Relaxed structures from a DFT study of the aqueous oxidation of the Si-H bond of SiH(GeH3)2-H (a cluster model of SiGe) by H2O2; 3 further explicit waters

They can include metastable forms and fragments. Learned potentials proposed many of the starting structures.

An intermediate (2 Ge, 16 H, 5 O and 1 Si atoms, singlet), relaxed in B3LYP-D4 in a continuum of water:
24
pbc="F F F"
Ge -1.56 1.114 1.198
Si -0.001 -0.698 1.355
Ge -0.616 -1.259 3.72
H 1.426 -0.419 1.709
O -0.163 -0.526 -1.506
O 0.791 -0.329 -0.416
O -0.106 1.647 -2.708
O 1.688 2.243 -0.803
O 0.911 -2.379 -2.856
H -1.17 2.231 2.199
H -2.981 0.654 1.605
H -1.685 1.787 -0.19
H -0.444 -2.022 0.836
H -0.416 -0.128 4.783
H -2.097 -1.701 3.962
H 0.2 -2.447 4.334
H 0.268 -1.267 -2.094
H 1.488 1.301 -0.573
H -0.181 0.397 -2.055
H -0.937 2.131 -2.571
H 0.565 2.095 -2.126
H 2.621 2.253 -1.063
H 1.859 -2.214 -2.99
H 0.54 -2.462 -3.75
